Computed values

RhCo2Pt2Al5 intermetallic (P4/mmm)
functional: r2SCAN
density: 9.527 g/cm³
mean distance to the nearest neighbour: 2.538 Å
lattice constant a: 2.927 Å
lattice constant c: 15.18 Å
mean distance from the Pt site to its 8 nearest neighbours: 2.657 Å

ScPtCuZn (F-43m)
functional: r2SCAN+SOC
volume: 15.2 Å³ per atom

δ-TiH2, +1% [110] uniaxial strain
functional: PET-MAD-S 1.6 (machine-learned potential)
energy relative to the unstrained cell: 0.167 meV/atom
uniaxial stress, positive in tension: 0.764 GPa

PbSrH2O2ClBr (P3m1)
functional: r2SCAN
volume: 19.5 Å³ per atom

erbium cobalt carbide ErCoC (P42/mmc), -0.8% [100] uniaxial strain
functional: HSE06
calculated band gap: 0.00 eV

VNbO4 (P21/m), +6.75% shear strain between [001] and [100]
functional: SCAN
net moment: 0.33 μB per atom

calcium vanadium oxide Ca2VO4 (I4/mmm)
functional: HSE06
calculated band gap: 0.00 eV

RaSnCl6 (R-3)
functional: HSE06
volume: 28.3 Å³ per atom

francium sodium lithium telluride Fr2NaLiTe2 (P-4m2)
functional: HSE06
calculated band gap: 2.51 eV

LaZnAl intermetallic (P63mc), +2.25% [11-20]/[1-100] shear strain
functional: HSE06
remark: doubtful: the average over energy may be far from the value at the Fermi level itself, and can even change the other way
density of states within about 0.2 eV of the Fermi level: 0.111 states/eV per atom

C18H14O2S2 (P-1)
functional: LDA
calculated band gap: 0.80 eV

LiZn2ScO4 (I-42m)
functional: PBEsol
volume: 11.9 Å³ per atom